Simulation summary

* α-Al2O3 (R-3c), interstitial Ta, charge +1, spin 1, about S6 symmetry, nucleus: Al with 6 O at 1.85 to 1.98 Å, 5.15 Å from the atom with the most spin, mean of 6 alike: PBEsol on HSE06 geometries quadrupole coupling eQVzz/h of ²⁷Al 2.27 MHz, net spin on the atom (in its Voronoi cell) 0.001 electrons
* single Mn adatom on bare CoSi2(111), ending in a Si-Co-Si trilayer: r2SCAN+rVV10 distance to the nearest Co atom (at the easiest hop's saddle) 2.31 Å, height above the clean surface's outermost atom (at the easiest hop's saddle) 1.55 Å, Bader charge (at the easiest hop's saddle) 0.71 e, magnitude of its Hirshfeld spin moment (at the easiest hop's saddle) 4.47 μB
* the gas-phase ligand exchange Pt(CH2CHCH2)2 + AlH3 → PtH(CH2CHCH2) + AlH2(CH2CHCH2): transition-state theory with Eckart tunneling on ωB97M-V//ωB97X-D3(BJ) (remark: not checked against measurements; in ωB97M-V at 300 °C it's limited by the products' separation, so only an upper bound; a lower saddle may exist; overstated, as the saddle lies below the reactants; the pair may be trapped as a complex) log10 of the reaction probability per collision (100 °C, high-pressure limit) -8.8, log10 of the reaction probability per collision (200 °C, high-pressure limit) -6.3, log10 of the reaction probability per collision (300 °C, high-pressure limit) -4.7, log10 of the reaction probability per collision (400 °C, high-pressure limit) -3.6
* a-InGaZnO (In:Ga:Zn = 2:1:2), O atom (neighbours Zn at 1.99 Å (which has 4 O), In at 2.06 Å (5 O), In at 2.14 Å (6 O)), defect-free, quenched sample 4, 1 eV broadening, energy scale calibrated to ZnO's measured peak: r2SCAN with half a core hole (remark: such values missed their lab check; a learned potential made the glass) onset of the O K-edge absorption (where the cross-section reaches 0.25 Mb) 530.99 eV, centroid of the O K-edge absorption (over 528 to 548 eV) 538.30 eV, peak energy of the O K-edge absorption (1st of 5 peaks) 532.6 eV, peak energy of the O K-edge absorption (2nd of 5 peaks) 534.4 eV, peak energy of the O K-edge absorption (3rd of 5 peaks) 536.2 eV, peak energy of the O K-edge absorption (4th of 5 peaks) 538.5 eV
* m-HfO2(010) with TiN(001) top and bottom electrodes and 3.7 additional O atoms per nm², O atom (bonded to 1 Si at 1.69 Å and 3 Hf at 2.22 to 2.46 Å; bonded to the added Si; 4.3 Å into the monoclinic HfO2(010) from the electrode's outer plane) at Si on Hf's site (3.6 Å into the monoclinic HfO2(010) from the electrode's outer plane) in a stack: PBEsol ΔSCF on r2SCAN geometries (remark: atoms' shifts narrowly missed their lab check; one small model of the interface; includes a wider rearrangement of the stack; the shift's zero is unsure by a few tenths of an eV) core-level O 1s binding-energy shift (relative to the mean line 3 to 5.5 Å from the metal in the monoclinic HfO2(010) without the defect) 1.18 eV, initial-state part of the O 1s shift (relative to the mean line 3 to 5.5 Å from the metal in the monoclinic HfO2(010) without the defect) 0.81 eV, final-state (screening) part of the O 1s shift (relative to the mean line 3 to 5.5 Å from the metal in the monoclinic HfO2(010) without the defect) 0.37 eV
* a-InGaZnO (In:Ga:Zn = 1:4:1), O atom (bonded to 1 In and 2 Ga; 2.75 Å from the defect) at an O vacancy holding one H (charge -1; as H on metal; the missing O was bonded to 1 In, 1 Ga and 1 Zn; nearest metals Ga at 1.7 Å, In at 2.0 Å, Zn at 2.2 Å, Ga at 3.2 Å and Ga at 3.7 Å): r2SCAN meta-GGA (remark: such values missed their lab check; a learned potential made the glass; metals trap two of the electrons, and in HSE06 such forms are almost never as stable as charge +1) quadrupole coupling C_Q of ¹⁷O 5.97 MHz, field-gradient asymmetry η 0.06
* HfO2 (Pca21), Mg on Hf's site next to Ti on Hf's site, charge -1, spin 1/2, about C1 symmetry, nucleus: Ti with 7 O at 1.78 to 2.52 Å, part of the defect, 3.53 Å from the atom with the most spin: r2SCAN on HSE06 geometries (remark: this charge is never the stable one; the electron may be partly the host's own) net spin on the atom (in its Voronoi cell) -0.001 electrons
* clean Ru(0001) surface, C atom (bonded to 2 H, N and C; C-N 1.45 Å, C-C 1.53 Å) of intact adsorbed Zr(NEtMe)4, coverage 0.63 per nm²: PBEsol ΔSCF on r2SCAN+rVV10 geometries (remark: not checked against measurements; the hole is probably overscreened in this small cell; a charge-transfer final state, so the main line may lie higher) core-level C 1s binding-energy shift (relative to C bonded to 2 H, N and C in gaseous Zr(NEtMe)4, after adding the adsorbate-free surface's work function) 0.40 eV
* free-standing (-111) slab of monoclinic (P21/c) ZrO2 with 6 cation layers, with 2 H2O taken up on each face, doped with 2 La for Zr and 1 O vacancy per 44 Å² cell, dopants in the middle layers: r2SCAN+rVV10 (remark: not checked against measurements) mean change on doping in the bond vectors of cation layer 1 (counted from the surface, mean of both faces) 0.07 Å, mean change on doping in the bond vectors of cation layer 2 (counted from the surface, mean of both faces) 0.11 Å, mean change on doping in the bond vectors of cation layer 3 (counted from the surface, mean of both faces) 0.44 Å
* Zn-Ge co-doped wurtzite AlN with 25% Zn and 25% Ge on the cation sites, stress-free, one quasi-random Al24Zn12Ge12N48 cell, uniform polarization reversal through the layered hexagonal structure: DFT (PBEsol) (remark: not checked against measurements) switching barrier 342.2 meV per formula unit, energy of the reversed state relative to the start, with the dopants left in place 6.9 meV per formula unit, spontaneous polarization (half the charge switched along c) 135.6 μC/cm²
* gaseous Mo(iPrCp)2H2, name: dihydridobis(isopropylcyclopentadienyl)molybdenum: binary-encounter-Bethe (BEB) theory on G0W0 levels//ωB97X-D3(BJ) (remark: not checked against measurements) total electron-impact ionization cross section at 8 eV 0.685 Å², total electron-impact ionization cross section at 10 eV 2.14 Å², total electron-impact ionization cross section at 12 eV 4.70 Å², total electron-impact ionization cross section at 15 eV 10.7 Å², total electron-impact ionization cross section at 20 eV 21.8 Å², total electron-impact ionization cross section at 30 eV 37.2 Å²
* initially clean TiN(100) with 8.4 F atoms added per nm², recoil ejection of TiF from the surface, kick along the outward normal to the group TiF as a whole, which has 5 Ti-N bonds to the surface and whose Ti lies 1.77 Å below the highest atom, 0.71 nm² cell at 0 K, one trajectory after a recoil of 10.97 eV: r2SCAN molecular dynamics force pulling the TiF back (at 85.65 fs) 1.55 eV/Å, force pulling the TiF back (at 102.09 fs) 1.83 eV/Å, force pulling the TiF back (at 121.74 fs) 1.09 eV/Å, force pulling the TiF back (at 144.2 fs) 0.49 eV/Å, force pulling the TiF back (at 169.46 fs) 0.38 eV/Å
* hydrogen interstitial defect in a-In-Ga-O, In/Ga = 1/2, mean over samples: HSE06 (relaxed in HSE06) + transition-state theory with r2SCAN prefactors (remark: a learned potential made the glass; the activation energy is too high, to judge by measurements) log10 of the defect's diffusivity in cm²/s (charge +1, at 100 °C) -19.0
* m-HfO2(001)/a-SiO2 heterostructure, O atom (bonded to 1 H at 0.97 Å and 2 Hf at 2.00 to 2.30 Å; bonded to the added H; 0.2 Å into the monoclinic HfO2 from the interface) at interstitial H (charge +1; 0.5 Å into the amorphous SiO2 from the interface) in a stack: r2SCAN ΔSCF on HSE06 geometries (remark: atoms' shifts narrowly missed their lab check; one small model of the interface) core-level O 1s binding-energy shift (relative to the same atom without the defect) 2.88 eV
* a-InGaO (In:Ga = 1:5), O atom (bonded to 3 Ga; 2.86 Å from the defect) at an O vacancy (charge +2; the missing O was bonded to 3 Ga; nearest metals Ga at 1.8 Å, Ga at 1.9 Å, Ga at 3.3 Å, Ga at 3.5 Å and Ga at 3.6 Å): r2SCAN meta-GGA (remark: not checked against measurements; a learned potential made the glass; includes a lasting rearrangement of the glass; without the cell's charged background, about 0.2 eV higher per unit of positive charge; with the core hole its sign may differ) initial-state O 1s binding-energy shift (relative to its element's mean in the defect-free film) 0.36 eV, initial-state O 1s binding-energy shift (relative to the same atom without the defect) 0.20 eV
* •N≡Si2Ga dangling bond with an added F, near the interface of Si3N4 on polar-face Al0.25Ga0.75N, 1.4 Å into the amorphous Si3N4 from interface 1, the metal face, (0001), of Al0.25Ga0.75N against Si3N4: HSE06 hybrid DFT (remark: one site in one model; the site was built around H, so may be tight; a lower structure may be missing; the passivant doesn't stay bonded at the defect; the defect moves or rebonds away from this site; not checked against measurements) passivation reaction energy (negative if exothermic) exchanging atoms with F2 molecules (Fermi level at mid-gap of Al0.25Ga0.75N) -1.01 eV, passivation reaction energy (negative if exothermic) from HF, releasing 1/2 H2 (Fermi level at mid-gap of Al0.25Ga0.75N) 1.90 eV